Computed values

crystal & symmetry & system & functional & result & observed \\
\hline
ordered Ag$_2$ZnSiSe$_{1.5}$S$_{2.5}$ & P1, #1 & under uniaxial strain of +3% in the [100] direction & HSE06 & calculated smallest valence-to-conduction band gap at the same k-point 2.548 eV & - \\
yttrium sesquiselenide (Y$_2$Se$_3$) & R$\bar{3}$c, #167 & - & SOGGA & calculated smallest valence-to-conduction band gap at the same k-point 2.044 eV & - \\
chalcopyrite copper indium sulfide & I$\bar{4}$2d, #122 & +3% (001) biaxial strain, out-of-plane dimension fixed & N12-SX & calculated smallest valence-to-conduction band gap at the same k-point 1.186 eV; strain energy 15.82 meV per atom; avg. in-plane stress (+ = tension) 3.947 GPa & unstrained CuInS2 (chalcopyrite, I-42d): band gap = 1.53 eV (300 K) \\
CuAlSiO$_4$ & Imma, #74 & - & HSE12s & calculated smallest valence-to-conduction band gap at the same k-point 2.815 eV & - \\
KInO$_2$ & R$\bar{3}$m, #166 & in the KLuO$_2$ lattice & PBEsol+D4 & calculated smallest valence-to-conduction band gap at the same k-point 2.232 eV & - \\
Sr$_2$InO$_3$Cl & P4/nmm, #129 & - & r²SCAN & calculated smallest valence-to-conduction band gap at the same k-point 3.638 eV & - \\
Ga2AlB2N5 & R3m & - & HSE06 & calculated smallest valence-to-conduction band gap at the same k-point 4.358 eV; direction-averaged hole mass m$_h$ (harmonic mean) 0.715 m₀ & - \\
ordered Mg$_{0.5}$Zn$_{0.5}$S$_{0.25}$Se$_{0.75}$ & P3m1, #156 & - & LDA & calculated smallest valence-to-conduction band gap at the same k-point 1.380 eV & - \\